{"compound": "InGa2N3", "space_group": "I-4m2", "method": "GFN1-xTB (tight binding)", "lowest optical phonon at the zone centre (negative if imaginary) [cm⁻¹]": 89.21}
{"compound": "IrCo4", "space_group": "I4/mmm", "method": "PW91", "net moment [μB per atom]": 1.2}
{"compound": "MgHg2BeS4", "space_group": "P3m1", "method": "GLLB-SC", "mean electron mass [electron masses]": 0.21}
{"compound": "FeSbAsS", "space_group": "P4/nmm", "method": "LDA", "remark": "doubtful: it includes the strain energy of another functional's geometry", "energy of formation [eV per atom]": 0.1}
{"compound": "Sr2HfTiO6", "space_group": "Pmm2", "system": "(001)-plane biaxial strain: -3%", "method": "r²SCAN", "longest distance from Sr to its first shell of neighbours [Å]": 3.215, "strain normal to the (001) plane [%]": 3.626}
{"compound": "ZrHf3O8", "space_group": "C222", "system": "(010)-plane biaxial strain: +1%", "method": "GGA-PBEsol", "lattice constant a [Å]": 5.684, "lattice constant b [Å]": 10.38, "lattice constant c [Å]": 5.685, "density [g/cm³]": 7.471, "mean distance to the nearest neighbour [Å]": 2.063, "shortest distance from O to its first shell of neighbours [Å]": 2.059}
{"compound": "Hf2ZrTiS8", "space_group": "P-42m", "system": "P = 7.5 GPa", "method": "GGA-PBE", "remark": "doubtful", "mean electron mass [electron masses]": 0.56}
{"compound": "TaWS3Se", "space_group": "P3m1", "method": "LDA", "remark": "doubtful: it includes the strain energy of another functional's geometry", "energy of formation [eV per atom]": -1.1}